Task: estimate the r2SCAN+rVV10 shifted to the HSE06 gap result for Sr(H2S)(SH)2 (Pmc21).
Answer: photon energy at which the direct absorption coefficient reaches 1 μm⁻¹ 5.17 eV, theoretical absorption threshold measured from the band-gap energy 0.22 eV, photon energy at which the direct absorption coefficient reaches 10 μm⁻¹ 5.38 eV, direct absorption coefficient at 589 nm 0.00 per μm and ideal solar cell efficiency η (thickness L = 0.5 μm, direct absorption) 0.0 %

Task: estimate the r2SCAN+rVV10 shifted to the HSE06 gap result for monoclinic C3H10N2O3 (P21/c, monoclinic).
Answer: photon energy at which the direct absorption coefficient reaches 1 μm⁻¹ 7.06 eV, theoretical absorption threshold measured from the band-gap energy 0.31 eV, photon energy at which the direct absorption coefficient reaches 10 μm⁻¹ 7.56 eV, direct absorption coefficient at 589 nm 0.00 per μm and ideal solar cell efficiency η (thickness L = 0.5 μm, direct absorption) 0.0 %

Task: estimate the r2SCAN+U shifted to the HSE06 gap result for Li2MgCoCl6 (R3).
Answer: photon energy at which the direct absorption coefficient reaches 1 μm⁻¹ 4.52 eV, theoretical absorption threshold measured from the band-gap energy 0.11 eV, photon energy at which the direct absorption coefficient reaches 10 μm⁻¹ 5.44 eV, direct absorption coefficient at 589 nm 0.00 per μm and ideal solar cell efficiency η (thickness L = 0.5 μm, direct absorption) 0.0 %

Q: What does r2SCAN+rVV10 shifted to the HSE06 gap give for monoclinic C14H21NO3 (P21, monoclinic)?
A: The photon energy at which the direct absorption coefficient reaches 1 μm⁻¹ is 4.60 eV, the theoretical absorption threshold measured from the band-gap energy is 0.01 eV, the photon energy at which the direct absorption coefficient reaches 10 μm⁻¹ is 4.62 eV, the direct absorption coefficient at 589 nm is 0.00 per μm and the ideal solar cell efficiency η (thickness L = 0.5 μm, direct absorption) is 0.0 %.

Task: estimate the r2SCAN shifted to the HSE06 gap result for orthorhombic LiAlSnO4 (Imma, orthorhombic).
Answer: photon energy at which the direct absorption coefficient reaches 1 μm⁻¹ 5.18 eV, theoretical absorption threshold measured from the band-gap energy 0.31 eV, photon energy at which the direct absorption coefficient reaches 10 μm⁻¹ 5.78 eV, direct absorption coefficient at 589 nm 0.00 per μm and ideal solar cell efficiency η (thickness L = 0.5 μm, direct absorption) 0.0 %

Q: What does r2SCAN+rVV10 shifted to the HSE06 gap give for rhombohedral K2CaHgCl6 (R3, rhombohedral)?
A: The photon energy at which the direct absorption coefficient reaches 1 μm⁻¹ is 4.47 eV, the theoretical absorption threshold measured from the band-gap energy is 0.27 eV, the photon energy at which the direct absorption coefficient reaches 10 μm⁻¹ is 4.95 eV, the direct absorption coefficient at 589 nm is 0.00 per μm and the ideal solar cell efficiency η (thickness L = 0.5 μm, direct absorption) is 0.0 %.

Q: What does r2SCAN shifted to the HSE06 gap give for hexagonal AgCuSc2O4 (P-6m2, hexagonal)?
A: The photon energy at which the direct absorption coefficient reaches 1 μm⁻¹ is 3.57 eV, the theoretical absorption threshold measured from the band-gap energy is 0.50 eV, the photon energy at which the direct absorption coefficient reaches 10 μm⁻¹ is 3.78 eV, the direct absorption coefficient at 589 nm is 0.00 per μm and the ideal solar cell efficiency η (thickness L = 0.5 μm, direct absorption) is 0.8 %.

Task: estimate the r2SCAN shifted to the HSE06 gap result for monoclinic Cs3Sb2(NO3)3F6 (C2/c, monoclinic).
Answer: photon energy at which the direct absorption coefficient reaches 1 μm⁻¹ 4.70 eV, theoretical absorption threshold measured from the band-gap energy 0.02 eV, photon energy at which the direct absorption coefficient reaches 10 μm⁻¹ 4.74 eV, direct absorption coefficient at 589 nm 0.00 per μm and ideal solar cell efficiency η (thickness L = 0.5 μm, direct absorption) 0.0 %